Calculated properties

* (101)-oriented alpha-cristobalite SiO2 with 4.9 Q3 Si-OH surface sites per nm², band of the antisymmetric C-H stretch of CH3 bonded to C (2 modes per cell) at the reacting site after the step O-H* + Hf(MeCp)2Me(OMe) → O-Hf(MeCp)Me(OMe)* + MeCpH, cell area 1.6 nm²: DFT (PBEsol) (remark: not checked against measurements; the product may have lower forms) infrared intensity per cell for polarization perpendicular to the surface 0.9 km/mol
* Si(100)-(2×1) with coadsorbed NH2 and H (one pair per dimer, all NH2 along one edge of the dimer row), band of the symmetric N-H stretch of NH2 bonded to Si (2 modes per cell) at the reacting site before the step N-H* + Hf(NEtMe)4 → N-Hf(NEtMe)3* + HNEtMe, cell area 1.2 nm²: DFT (PBEsol) (remark: not checked against measurements; rough, from few k-points) absolute IR intensity A per cell (E ∥ surface, both directions summed) 15 km/mol